{"formula": "sublimation Al2(C12H26N2O2)2(Me)2(s) → Al2(C12H26N2O2)2(Me)2(g) (C12H26N2O2 has SMILES CN(C)CCN(CC(C)(C)[O-])CC(C)(C)[O-])", "case": "crystalline molecular solid, P21/c symmetry, primitive-cell Z = 2", "xc": "PBE0-D4//rev-vdW-DF2", "remark": "the same calculation in rev-vdW-DF2 missed its lab check on differences between like compounds", "static-lattice sublimation energy [kJ/mol]": 143.8, "heat of sublimation at 298 K (approximated as static energy − 2RT) [kJ/mol]": 138.8, "change in D4 dispersion energy on sublimation (static, gas minus crystal) [kJ/mol]": 162.7}
{"formula": "sublimation Zr2(NMe2)8(s) → Zr2(NMe2)8(g)", "case": "hypothetical molecular crystal, C2/c, primitive cell containing 2 f.u., structure prototype: the Hf analog", "xc": "rev-vdW-DF2", "remark": "this method missed its lab check on differences between like compounds; this functional's sublimation energies depend on the pseudopotentials", "static-lattice sublimation energy [kJ/mol]": 144.2, "sublimation enthalpy ΔH_sub at 298 K [kJ/mol]": 141.3, "E_coh (relative to isolated molecules at the in-crystal geometry) [kJ/mol]": 147.7, "molecular relaxation energy (gas-phase minimum minus isolated molecule at its crystal geometry) [kJ/mol]": -3.5}
{"formula": "solid Sn(tBu)2(S2CNMe2)Cl", "case": "type: molecular crystal, space group: P21/c, Z (primitive): 4, model: ordered (actual crystal disordered)", "xc": "rev-vdW-DF2", "remark": "this method missed its lab check on differences between like compounds; this functional's sublimation energies depend on the pseudopotentials", "static-lattice sublimation energy [kJ/mol]": 136.4, "heat of sublimation at 298 K (approximated as static energy − 2RT) [kJ/mol]": 131.4, "E_coh (relative to isolated molecules at the in-crystal geometry) [kJ/mol]": 141.6, "molecular relaxation energy (gas-phase minimum minus isolated molecule at its crystal geometry) [kJ/mol]": -5.3}
{"formula": "the sublimation Mg2(iPr-amd)4(s) → Mg2(iPr-amd)4(g)", "case": "molecular crystal, space group C2/c, 2 formula units per primitive cell", "xc": "r2SCAN-D4//rev-vdW-DF2", "remark": "the same calculation in rev-vdW-DF2 missed its lab check on differences between like compounds", "static-lattice sublimation energy [kJ/mol]": 147.3, "heat of sublimation at 298 K (approximated as static energy − 2RT) [kJ/mol]": 142.4, "change in D4 dispersion energy on sublimation (static, gas minus crystal) [kJ/mol]": 108.9}
{"formula": "sublimation of Al₂Br₆", "case": "crystalline molecular solid, P21/c symmetry, primitive-cell Z = 2", "xc": "PBE0-D4//rev-vdW-DF2", "remark": "the same calculation in rev-vdW-DF2 missed its lab check on differences between like compounds", "static-lattice sublimation energy [kJ/mol]": 104.8, "sublimation enthalpy ΔH_sub at 298 K [kJ/mol]": 100.0, "change in D4 dispersion energy on sublimation (static, gas minus crystal) [kJ/mol]": 113.4}
{"formula": "bulk solid Ru(C₅H₅)(CO)₂I", "case": "type: molecular crystal, space group: P21/c, Z (primitive): 4, model: ordered (actual crystal disordered)", "xc": "r2SCAN-D4//rev-vdW-DF2", "remark": "the same calculation in rev-vdW-DF2 missed its lab check on differences between like compounds", "static-lattice sublimation energy [kJ/mol]": 94.3, "sublimation enthalpy ΔH_sub at 298 K [kJ/mol]": 89.1, "change in D4 dispersion energy on sublimation (static, gas minus crystal) [kJ/mol]": 46.2}
{"formula": "solid Y(C12H19N2)(C5H5)2 (C12H19N2 has SMILES CC(C)N=C([N-]C(C)C)C1=CC=CC1)", "case": "crystalline molecular solid, P21/c symmetry, primitive-cell Z = 4", "xc": "r2SCAN+rVV10//rev-vdW-DF2", "remark": "the same calculation in rev-vdW-DF2 missed its lab check on differences between like compounds", "static-lattice sublimation energy [kJ/mol]": 142.8, "heat of sublimation at 298 K (approximated as static energy − 2RT) [kJ/mol]": 137.8}
{"formula": "solid In(iPr-amd)3", "case": "molecular crystal, space group R3, 1 formula unit per primitive cell, an ordered model of a disordered crystal", "xc": "r2SCAN-D4//rev-vdW-DF2", "remark": "the same calculation in rev-vdW-DF2 missed its lab check on differences between like compounds", "static-lattice sublimation energy [kJ/mol]": 119.5, "sublimation enthalpy ΔH_sub at 298 K [kJ/mol]": 116.8, "change in D4 dispersion energy on sublimation (static, gas minus crystal) [kJ/mol]": 92.4}
{"formula": "solid Sn(OCH2tBu)2", "case": "molecules joined by long bonds, space group P1, 2 formula units per primitive cell", "xc": "PBE0-D4//rev-vdW-DF2", "remark": "the same calculation in rev-vdW-DF2 missed its lab check on differences between like compounds; the molecule's bonding changes as it leaves the crystal", "static-lattice sublimation energy [kJ/mol]": 166.7, "sublimation enthalpy ΔH_sub at 298 K [kJ/mol]": 162.8, "change in D4 dispersion energy on sublimation (static, gas minus crystal) [kJ/mol]": 102.5}
{"formula": "solid C9H27Ge3P (SMILES [CH3][Ge]([CH3])([CH3])[P]([Ge]([CH3])([CH3])[CH3])[Ge]([CH3])([CH3])[CH3])", "case": "hypothetical molecular crystal, P21/c, primitive cell containing 4 f.u., structure prototype: the Si analog", "xc": "r2SCAN+rVV10//rev-vdW-DF2", "remark": "the same calculation in rev-vdW-DF2 missed its lab check on differences between like compounds", "static-lattice sublimation energy [kJ/mol]": 90.6, "heat of sublimation at 298 K (approximated as static energy − 2RT) [kJ/mol]": 85.6}
{"formula": "solid W(C11H11)(allyl)(CO)2 (C11H11 has SMILES Cc1ccc(C)[c-]2cccc12)", "case": "hypothetical molecular crystal, P21/c, primitive cell containing 4 f.u., structure prototype: the Mo analog", "xc": "r2SCAN+rVV10//rev-vdW-DF2", "remark": "the same calculation in rev-vdW-DF2 missed its lab check on differences between like compounds", "static-lattice sublimation energy [kJ/mol]": 127.7, "heat of sublimation at 298 K (approximated as static energy − 2RT) [kJ/mol]": 122.8}
{"formula": "the sublimation Ga2(tBu)4(CH5N2)2(s) → Ga2(tBu)4(CH5N2)2(g) (CH5N2 has SMILES CN[NH-])", "case": "molecular crystal, space group P21/c, 4 formula units per primitive cell", "xc": "r2SCAN+rVV10//rev-vdW-DF2", "remark": "the same calculation in rev-vdW-DF2 missed its lab check on differences between like compounds", "static-lattice sublimation energy [kJ/mol]": 148.9, "heat of sublimation at 298 K (approximated as static energy − 2RT) [kJ/mol]": 144.0}
{"formula": "sublimation of 2 mol of solid CdI₂ to 1 mol of gaseous Cd₂I₄", "case": "layered structure, space group P-3m1, 1 formula unit per primitive cell", "xc": "PBE0-D4//rev-vdW-DF2", "remark": "the same calculation in rev-vdW-DF2 missed its lab check on differences between like compounds", "static-lattice sublimation energy [kJ/mol]": 236.3, "sublimation enthalpy ΔH_sub at 298 K [kJ/mol]": 231.5}
{"formula": "solid Zr(C9H18N2O)2 (C9H18N2O has SMILES CC1(C)C[N-]CCOCC[N-]C1)", "case": "crystalline molecular solid, P21/c symmetry, primitive-cell Z = 4", "xc": "r2SCAN-D4//rev-vdW-DF2", "remark": "the same calculation in rev-vdW-DF2 missed its lab check on differences between like compounds", "static-lattice sublimation energy [kJ/mol]": 128.1, "heat of sublimation at 298 K (approximated as static energy − 2RT) [kJ/mol]": 123.1, "change in D4 dispersion energy on sublimation (static, gas minus crystal) [kJ/mol]": 86.2}
{"formula": "sublimation Zn4(C2H7N2)4(Et)4(s) → Zn4(C2H7N2)4(Et)4(g) (C2H7N2 has SMILES CN(C)[NH-])", "case": "crystalline molecular solid, P21/c symmetry, primitive-cell Z = 4", "xc": "r2SCAN-D4//rev-vdW-DF2", "remark": "the same calculation in rev-vdW-DF2 missed its lab check on differences between like compounds", "static-lattice sublimation energy [kJ/mol]": 149.6, "heat of sublimation at 298 K (approximated as static energy − 2RT) [kJ/mol]": 144.7, "change in D4 dispersion energy on sublimation (static, gas minus crystal) [kJ/mol]": 94.8}
{"formula": "solid Zr(C7H7)(C5H4Me) (C7H7 has SMILES C1=CC=C[CH-]C=C1)", "case": "crystalline molecular solid, P21/c symmetry, primitive-cell Z = 4", "xc": "r2SCAN-D4//rev-vdW-DF2", "remark": "the same calculation in rev-vdW-DF2 missed its lab check on differences between like compounds", "static-lattice sublimation energy [kJ/mol]": 94.3, "sublimation enthalpy ΔH_sub at 298 K [kJ/mol]": 88.7, "change in D4 dispersion energy on sublimation (static, gas minus crystal) [kJ/mol]": 54.3}
{"formula": "sublimation Ga2(mmp)2(Me)4(s) → Ga2(mmp)2(Me)4(g)", "case": "hypothetical molecular crystal, P21/c, primitive cell containing 2 f.u., structure prototype: the In analog", "xc": "PBE0-D4//rev-vdW-DF2", "remark": "the same calculation in rev-vdW-DF2 missed its lab check on differences between like compounds", "static-lattice sublimation energy [kJ/mol]": 105.4, "sublimation enthalpy ΔH_sub at 298 K [kJ/mol]": 100.5, "change in D4 dispersion energy on sublimation (static, gas minus crystal) [kJ/mol]": 120.3}
{"formula": "sublimation Ga2(dmae)2(Me)4(s) → Ga2(dmae)2(Me)4(g)", "case": "molecular crystal, space group Pna21, hypothetical packing copied from the In analogue", "xc": "PBE0-D4//rev-vdW-DF2", "remark": "the same calculation in rev-vdW-DF2 missed its lab check on differences between like compounds", "static-lattice sublimation energy [kJ/mol]": 105.9, "sublimation enthalpy ΔH_sub at 298 K [kJ/mol]": 101.4, "change in D4 dispersion energy on sublimation (static, gas minus crystal) [kJ/mol]": 113.4}
{"formula": "sublimation Li8(OtBu)8(s) → Li8(OtBu)8(g)", "case": "1 formula unit per primitive cell of the I4̄ molecular crystal", "xc": "r2SCAN-D4//rev-vdW-DF2", "remark": "the same calculation in rev-vdW-DF2 missed its lab check on differences between like compounds; the crystal's structure is less sure, from a coarse mesh", "static-lattice sublimation energy [kJ/mol]": 151.1, "sublimation enthalpy ΔH_sub at 298 K [kJ/mol]": 148.3, "change in D4 dispersion energy on sublimation (static, gas minus crystal) [kJ/mol]": 109.6}
{"formula": "solid Fe(C8H18N)2 (C8H18N has SMILES CC(C)(C)[N-]C(C)(C)C)", "case": "molecular crystal, P212121, Z = 4 (primitive cell)", "xc": "PBE0-D4//rev-vdW-DF2", "remark": "the same calculation in rev-vdW-DF2 missed its lab check on differences between like compounds; the crystal's structure is less sure, from a coarse mesh", "static-lattice sublimation energy [kJ/mol]": 108.2, "heat of sublimation at 298 K (approximated as static energy − 2RT) [kJ/mol]": 103.3, "change in D4 dispersion energy on sublimation (static, gas minus crystal) [kJ/mol]": 111.5}
{"formula": "solid Cu(C9H27Si4)(C5H8N2) (C9H27Si4 has SMILES C[Si](C)(C)[Si-]([Si](C)(C)C)[Si](C)(C)C, C5H8N2 has SMILES Cn1[c-][n+](C)cc1)", "case": "crystalline molecular solid, C2/c symmetry, primitive-cell Z = 4", "xc": "rev-vdW-DF2", "remark": "this method missed its lab check on differences between like compounds; this functional's sublimation energies depend on the pseudopotentials", "static-lattice sublimation energy [kJ/mol]": 142.9, "heat of sublimation at 298 K (approximated as static energy − 2RT) [kJ/mol]": 137.9, "E_coh (relative to isolated molecules at the in-crystal geometry) [kJ/mol]": 152.6, "molecular relaxation energy (gas-phase minimum minus isolated molecule at its crystal geometry) [kJ/mol]": -9.7}
{"formula": "solid Al(C8H20N3)Cl2 (C8H20N3 has SMILES CN(C)CC[N-]CCN(C)C)", "case": "molecular crystal, space group P21/c, 4 formula units per primitive cell, hypothetical packing copied from the Ga analogue, an ordered model of a disordered crystal", "xc": "PBE0-D4//rev-vdW-DF2", "remark": "the same calculation in rev-vdW-DF2 missed its lab check on differences between like compounds", "static-lattice sublimation energy [kJ/mol]": 89.9, "heat of sublimation at 298 K (approximated as static energy − 2RT) [kJ/mol]": 84.9, "change in D4 dispersion energy on sublimation (static, gas minus crystal) [kJ/mol]": 89.8}
{"formula": "sublimation In2(C6H12NO)2(Me)4(s) → In2(C6H12NO)2(Me)4(g) (C6H12NO has SMILES CC([O-])=NC(C)(C)C)", "case": "molecular crystal, space group P-1, hypothetical packing copied from the Al analogue", "xc": "r2SCAN-D4//rev-vdW-DF2", "remark": "the same calculation in rev-vdW-DF2 missed its lab check on differences between like compounds", "static-lattice sublimation energy [kJ/mol]": 111.3, "sublimation enthalpy ΔH_sub at 298 K [kJ/mol]": 104.3, "change in D4 dispersion energy on sublimation (static, gas minus crystal) [kJ/mol]": 79.2}
{"formula": "solid Ti(C9H15N2)(C5H4tBu)Cl2 (C9H15N2 has SMILES CC(C)c1cc(C(C)C)[n-]n1)", "case": "crystalline molecular solid, C2/c symmetry, primitive-cell Z = 4", "xc": "PBE0-D4//rev-vdW-DF2", "remark": "the same calculation in rev-vdW-DF2 missed its lab check on differences between like compounds", "static-lattice sublimation energy [kJ/mol]": 118.9, "heat of sublimation at 298 K (approximated as static energy − 2RT) [kJ/mol]": 114.0, "change in D4 dispersion energy on sublimation (static, gas minus crystal) [kJ/mol]": 127.9}